Within r²SCAN+D3(BJ)-ATM, ordered AlP0.5As0.5 (space group No. 31) is found to have a frequency of the lowest Γ-point optical mode (negative values denote imaginary frequencies) of 96.96 cm-1, an average ε∞ of 7.746 and an isotropically averaged refractive index n(λ → ∞) of 2.783.

SrCuOS (space group Cmcm) was studied in MACE-MPA-0 (machine-learned potential), where its frequency of the lowest Γ-point optical mode (negative values denote imaginary frequencies) equals 49.55 cm-1.

Within GFN1-xTB (tight binding), Bi2 Ge1 Te4 (space group No. 166) is found to have a frequency of the lowest Γ-point optical mode (negative values denote imaginary frequencies) of -149.9 cm-1.

Within GGA-PBEsol, ordered Zn0.5Cd0.5Ga0.5Al1.5O4 (space group No. 160) (+1.5% biaxial strain in the (0001) plane, other dimensions held) is found to have a frequency of the lowest Γ-point optical mode (negative values denote imaginary frequencies) of 144.3 cm-1.

hexagonal La2O2S (+2.4% biaxial strain in the (11-20) plane) was studied in optB88-vdW, where its frequency of the lowest Γ-point optical mode (negative values denote imaginary frequencies) equals 97.67 cm-1.

Within GGA-PBE, Cl1 K1 O4 (space group No. 216) is found to have a frequency of the lowest Γ-point optical mode (negative values denote imaginary frequencies) of -85.47 cm-1 and an average ε∞ of 2.043.

Within GGA-PBEsol, Co2 Mo1 Ta1 (space group No. 65) (+3.6% shear strain between [001] and [100]) is found to have a frequency of the lowest Γ-point optical mode (negative values denote imaginary frequencies) of 64.61 cm-1.

Sr4As2O (space group I4/mmm) was studied in r²SCAN, where its frequency of the lowest Γ-point optical mode (negative values denote imaginary frequencies) equals 53.82 cm-1.

Within LDA, rutile SnO2 (space group P42/mnm) (-0.8% biaxial strain in the (001) plane) is found to have a frequency of the lowest Γ-point optical mode (negative values denote imaginary frequencies) of 86.37 cm-1.

Within SevenNet-l3i5 (machine-learned potential), ScNbO4 (space group Cmmm) is found to have a frequency of the lowest Γ-point optical mode (negative values denote imaginary frequencies) of -140.9 cm-1.

C2 Ta1 Ti3 (space group No. 194) was studied in PET-OMat-S (machine-learned potential), where its frequency of the lowest Γ-point optical mode (negative values denote imaginary frequencies) equals 28.82 cm-1.

Within MACE-MPA-0+D3(BJ) (machine-learned potential), Hf1 Se1 Te1 (space group No. 10) (-2.4% uniaxial strain along [100]) is found to have a frequency of the lowest Γ-point optical mode (negative values denote imaginary frequencies) of 53.49 cm-1.

2H-SiC (space group No. 186) (+2% biaxial strain in the (11-20) plane, other dimensions held) was studied in MACE-MPA-0 (machine-learned potential), where its frequency of the lowest Γ-point optical mode (negative values denote imaginary frequencies) equals 260.2 cm-1.

Within SevenNet-0+D3(BJ) (machine-learned potential), Al2 S2 Se2 Zn1 (space group No. 35) is found to have a frequency of the lowest Γ-point optical mode (negative values denote imaginary frequencies) of 84.80 cm-1.

Within GGA-PBE, ordered Cd0.4Zn0.6Se0.4Te0.6 (space group No. 160) is found to have a frequency of the lowest Γ-point optical mode (negative values denote imaginary frequencies) of 25.49 cm-1.

Within GGA-PBE, orthorhombic BaTiO3 (+2.4% biaxial strain in the (100) plane, other dimensions held) is found to have a frequency of the lowest Γ-point optical mode (negative values denote imaginary frequencies) of 63.62 cm-1.

wurtzite HgS (space group P63mc) (-3.6% uniaxial strain along [11-20], other dimensions held) was studied in GGA-PBE, where its frequency of the lowest Γ-point optical mode (negative values denote imaginary frequencies) equals 21.63 cm-1.

Within GGA-PBEsol, an ultrathin sheet of Mo1 S1 Se1 is found to have a frequency of the lowest Γ-point optical mode (negative values denote imaginary frequencies) of 130.3 cm-1.

Within PET-OMAD-S (machine-learned potential), SbBN2 (space group P3m1) is found to have a frequency of the lowest Γ-point optical mode (negative values denote imaginary frequencies) of 168.2 cm-1.

Ag1 Sn2 (space group No. 225) was studied in GGA-PBEsol, where its frequency of the lowest Γ-point optical mode (negative values denote imaginary frequencies) equals 95.10 cm-1.

Within PET-OMat-S (machine-learned potential), an ultrathin sheet of Sb2 Te3 (-2% biaxial strain in its plane) is found to have a frequency of the lowest Γ-point optical mode (negative values denote imaginary frequencies) of 44.41 cm-1.

wurtzite AlSb (space group No. 186) was studied in GGA-PBEsol, where its frequency of the lowest Γ-point optical mode (negative values denote imaginary frequencies) equals 44.10 cm-1.

AlB2-type VB2 (space group No. 191) was studied in WC, where its frequency of the lowest Γ-point optical mode (negative values denote imaginary frequencies) equals 477.3 cm-1.

Within GGA-PBE, ordered Ga0.5Al0.5N (space group No. 160) is found to have a frequency of the lowest Γ-point optical mode (negative values denote imaginary frequencies) of 176.8 cm-1.